Computed values

Crystal, System, Theory, Remark, Result
"freestanding (001)-oriented HfO2 thin film 6 cation layers thick, cut from the ferroelectric orthorhombic Pca2_1 phase", "polar axis c, in-plane lattice relaxed, with areas as cut, with 1 × (OH⁻ added on the positive face and H⁺ added on the negative face) per 26 Å² cell", r²SCAN+rVV10, "not checked against measurements; rough, as the bare film leaves this phase", "energy change from the bare film (per pair of charges put on the faces, taking up H2O, negative if favorable) -0.471 eV"
Ni + Se system (two neutral atoms in free space), most stable electronic state found, scalar-relativistic r²SCAN, -, highest occupied orbital energy (1.2 Å apart) -5.59 eV; highest occupied orbital energy (1.3 Å apart) -5.81 eV; highest occupied orbital energy (1.4 Å apart) -5.77 eV; highest occupied orbital energy (1.5 Å apart) -5.75 eV; highest occupied orbital energy (1.6 Å apart) -5.77 eV; highest occupied orbital energy (1.8 Å apart) -5.57 eV
pseudomorphic Zr/TiC(100) with a clean substrate surface, -, rev-vdW-DF2, the same calculation in r2SCAN+rVV10 missed its lab check on wetting, "energy per atom to add monolayer 1 from the unstrained bulk metal (negative if it wets) -0.15 eV; energy per atom to add monolayer 2 from the unstrained bulk metal -0.06 eV; energy per atom to add monolayer 3 from the unstrained bulk metal 0.05 eV; change in surface energy from the first monolayer, against the bulk metal -0.26 J/m²; binding energy per atom of the first monolayer against free atoms (positive if bound) 6.51 eV"
Y-doped rutile TiO2 with 2 Y replacing Ti and 1 O vacancy per 8 formula units, "pseudomorphic (110) film on IrO2, lowest-energy arrangement identified, monoclinic Cm, parent rutile axes, a ≤ b", PBEsol on r²SCAN+rVV10 geometries, not checked against measurements; the rutile cell is partly reconstructed; for one orientation of the dopants, mean Born effective charge of O along a -2.45 e; mean Born effective charge of O along b -2.66 e; mean Born effective charge of O along c -2.93 e